{"formula": "β-Si3N4(0001) surface with 6.0 NH2/nm² and 6.0 NH/nm²", "case": "reaction Si-N-H* + AlMe3 → Si-N-AlMe2* + CH4 (next cycle's ligand exchange; following N-H* + SiCl4 → N-SiCl3* + HCl and then N-SiCl3* + NH3 → N-SiCl2(NH2)* + HCl and then N-SiCl2(NH2)* + NH3 → N-SiCl(NH2)2* + HCl and then N-SiCl(NH2)2* + NH3 → N-Si(NH2)3* + HCl; the grafted Si is bonded to one NH of the surface), periodic cell with a 1.50 nm² cross section", "xc": "HSE06-D3(BJ)//r2SCAN+rVV10", "theoretical gap of the thin slab with its surface states (before the step) [eV]": 4.11, "highest occupied level of the slab (before the step, relative to vacuum) [eV]": -4.95, "lowest unoccupied level of the slab (before the step, relative to vacuum) [eV]": -0.84, "theoretical gap of the thin slab with its surface states (at the transition state) [eV]": 4.32, "theoretical gap of the thin slab with its surface states (after the step, with any gaseous product gone) [eV]": 4.56, "highest occupied level of the slab (after the step, with any gaseous product gone, relative to vacuum) [eV]": -5.55}
{"formula": "F/H-terminated GaN(10-10) (one F per surface Ga, one H per surface N)", "case": "etch step *GaF + *NH + HF(g) + HF(g) → *GaF-F + *NH-H + HF(g) (HF splitting its H-F bond over GaF and NH, with a second HF as the proton's relay), periodic slab with a lateral area of 0.99 nm²", "xc": "HSE06-D3(BJ)//r2SCAN+rVV10", "theoretical gap of the thin slab with its surface states (before the step) [eV]": 3.85, "highest occupied level of the slab (before the step, relative to vacuum) [eV]": -8.71, "lowest unoccupied level of the slab (before the step, relative to vacuum) [eV]": -4.86, "theoretical gap of the thin slab with its surface states (after the step, with any gaseous product gone) [eV]": 3.79, "highest occupied level of the slab (after the step, with any gaseous product gone, relative to vacuum) [eV]": -8.88, "lowest unoccupied level of the slab (after the step, with any gaseous product gone, relative to vacuum) [eV]": -5.09}
{"formula": "α-cristobalite SiO2(101) surface with 4.9 single silanol groups/nm²", "case": "reaction Ga-O-H* + Zr(NMe2)4 → Ga-O-Zr(NMe2)3* + HNMe2 (next cycle's ligand exchange; following O-H* + GaMe3 → O-GaMe2* + CH4 and then O-GaMe2* + H2O → O-GaMe(OH)* + CH4 and then O-GaMe(OH)* + H2O → O-Ga(OH)2* + CH4; the grafted Ga is bonded to one O and one OH of the surface), periodic cell with a 1.63 nm² cross section", "xc": "HSE06-D3(BJ)//r2SCAN+rVV10", "remark": "other bonds change too; the starting surface has a lower form", "theoretical gap of the thin slab with its surface states (at the transition state) [eV]": 4.54, "theoretical gap of the thin slab with its surface states (after the step, with any gaseous product gone) [eV]": 4.64, "highest occupied level of the slab (after the step, with any gaseous product gone, relative to vacuum) [eV]": -5.78, "lowest unoccupied level of the slab (after the step, with any gaseous product gone, relative to vacuum) [eV]": -1.14}
{"formula": "Ge(100)-(2×1), with one H on each dimer atom", "case": "etch step (*Ge)GeCl3 → *GeCl + GeCl2(g) (GeCl2 leaving; once the site has reacted with 2 HCl), 1.28 nm² cell", "xc": "HSE06-D3(BJ)//r2SCAN+rVV10", "remark": "its k-points omit Γ, so the gap may be too wide; may include the relief of strain in an etched pit", "theoretical gap of the thin slab with its surface states (after the step, with any gaseous product gone) [eV]": 1.87, "highest occupied level of the slab (after the step, with any gaseous product gone, relative to vacuum) [eV]": -5.33, "lowest unoccupied level of the slab (after the step, with any gaseous product gone, relative to vacuum) [eV]": -3.46}
{"formula": "Si(100)-(2×1):H with one H per dimer atom", "case": "etch step H2O2(g) → H2O (near the surface, with no covalent bond to it) + O (on the site's neighbour Si and a further Si), with the surface's Si-Si parted (the first reaction of H2O2 near the Si-Si back bond of (*Si)2(*SiH)SiH; biaxially strained by +2%), periodic slab with a lateral area of 1.23 nm²", "xc": "HSE06-D3(BJ)//r2SCAN+rVV10", "remark": "its k-points omit Γ, so the gap may be too wide", "theoretical gap of the thin slab with its surface states (before the step) [eV]": 2.08, "highest occupied level of the slab (before the step, relative to vacuum) [eV]": -5.67, "lowest unoccupied level of the slab (before the step, relative to vacuum) [eV]": -3.59, "theoretical gap of the thin slab with its surface states (at the transition state) [eV]": 1.69, "theoretical gap of the thin slab with its surface states (with the products adsorbed) [eV]": 2.20}